Simulation summary

formula, symmetry, theory, result
ThTl₃, "Pm-3m, No. 221", r²SCAN, 6p-projected electron count per Tl site in the occupied bands 1.7; Tl 6p-band center vs. EF (occupied states) -2.69 eV
In₂Ni₉Pr, "P4/mbm, No. 127", r²SCAN, 5d-projected electron count per Pr site in the occupied bands 2.5; Pr 5d-band center vs. EF (occupied states) -2.80 eV; 3d-projected electron count per Ni site in the occupied bands 8.8; Ni 3d-band center vs. EF (occupied states) -2.06 eV; 5s-projected electron count per In site in the occupied bands 1.2; In 5s-band center vs. EF (occupied states) -6.66 eV
Mg₃Ni₂Y₂, "C2/m, No. 12", r²SCAN, 4d-projected electron count per Y site in the occupied bands 2.4; Y 4d-band center vs. EF (occupied states) -1.84 eV; 3d-projected electron count per Ni site in the occupied bands 9.0; Ni 3d-band center vs. EF (occupied states) -1.79 eV
K2GeTeO6, R3, r²SCAN, 5s-projected electron count per Te site in the occupied bands 0.8; occupied Te 5s band centre relative to the VBM -8.97 eV; 5p-projected electron count per Te site in the occupied bands 1.3; occupied Te 5p band centre relative to the VBM -4.55 eV; 2p-projected electron count per O site in the occupied bands 5.0; occupied O 2p band centre relative to the VBM -1.75 eV